Computed values

MgI2O6 (P3), neutral Li interstitial defect, 27-atom cell, chemical potentials of the pure elements
functional: r²SCAN
remark: doubtful: it includes the strain energy of another functional's geometry
formation energy: -1.37 eV

KFeSe2 (C2), neutral missing Se atom, 32-atom cell, chemical potentials of the pure elements
functional: PBEsol
formation energy: 2.13 eV

ordered HfS0.5SeTe0.5 (P3m1), neutral missing S atom, 24-atom cell, chemical potentials of the pure elements
functional: revPBE+SOC
remark: doubtful: it includes the strain energy of another functional's geometry
formation energy: 3.80 eV

ordered Cd0.5Zn0.5WO4 (P2), neutral H interstitial defect, 24-atom cell, chemical potentials of the pure elements
functional: PBEsol
formation energy: 0.83 eV

SrCa2F6 (I4/mmm), neutral missing F atom (10-fold site), 36-atom cell, chemical potentials of the pure elements
functional: r2SCAN+D3(BJ)
remark: doubtful: it includes the strain energy of another functional's geometry
formation energy: 7.01 eV

ordered In0.75Ga0.25P0.125As0.875 (Pm), neutral As-on-In antisite (site 4 of 6), 32-atom cell, chemical potentials of the pure elements
functional: PBEsol
formation energy: 1.69 eV

Ti3AlN4 (P-43m), neutral missing N atom, 32-atom cell, chemical potentials of the pure elements
functional: PET-OMAD-S (machine-learned potential)
formation energy: 3.83 eV

YSi2 (P6/mmm), neutral missing Y atom, 24-atom supercell, Y-rich conditions
functional: PET-MAD-S 1.6 (machine-learned potential)
formation energy: 3.16 eV

Ta2Nb4AsP5 (Cm), neutral missing Nb atom (site 4 of 4), 36-atom cell, chemical potentials of the pure elements
functional: r²SCAN
remark: doubtful
formation energy: 4.15 eV

CdAs2 (I4122), neutral H interstitial, 24-atom cell, As-rich
functional: PBEsol+D3
remark: doubtful: it includes the strain energy of another functional's geometry
formation energy: 0.73 eV

CoNiSi4 (P4/mmm), neutral Si-on-Ni antisite, 24-atom cell, chemical potentials of the pure elements
functional: r²SCAN
remark: doubtful: it includes the strain energy of another functional's geometry
formation energy: 3.40 eV

ordered Sn0.375Si0.625 (P1), neutral missing Si atom (site 1 of 5), 32-atom supercell, Si-rich conditions
functional: PBEsol
formation energy: 0.17 eV

ordered In0.25Ga0.75Se0.5S0.5 (P3m1), neutral missing S atom (next to 3 Ga), 32-atom cell, chemical potentials of the pure elements
functional: LDA
remark: doubtful: it includes the strain energy of another functional's geometry
formation energy: 3.50 eV

ordered CuIn0.5Ga0.5O2 (Pmma), neutral missing Ga atom, 32-atom cell, chemical potentials of the pure elements
functional: PBE
formation energy: 6.16 eV

ordered AlP0.5As0.5 (R3m), neutral P-on-Al antisite (next to 3 As and 1 P), 64-atom cell, chemical potentials of the pure elements
functional: PBEsol+D3(BJ)
formation energy: 2.66 eV

HfZr5N6 (P-6m2), neutral Zr vacancy (site 1 of 3), 36-atom cell, from the pure elements
functional: optB88-vdW
remark: doubtful: it includes the strain energy of another functional's geometry
formation energy: 4.18 eV